AlN, S-Si pair (SN–SiAl), charge +1, Cs symmetry, atom: the defect's Si, with 3 N and 1 S as neighbours; r2SCAN; ωE (stiffest axis, all other atoms clamped) 553 1/cm; second-highest vibrational wavenumber from the single-atom partial Hessian (all other atoms frozen) 536 1/cm; Einstein wavenumber along the softest principal axis (all other atoms fixed) 409 1/cm
HfO2 (Pca2_1, no. 29), C-C pair (CO–CO), charge +2, at a 4-fold site of O, C1 symmetry, atom: the other of the defect's two C, with 1 C and 4 Hf as neighbours; r2SCAN; ωE (stiffest axis, all other atoms clamped) 1323 1/cm; second-highest vibrational wavenumber from the single-atom partial Hessian (all other atoms frozen) 616 1/cm; Einstein wavenumber along the softest principal axis (all other atoms fixed) 333 1/cm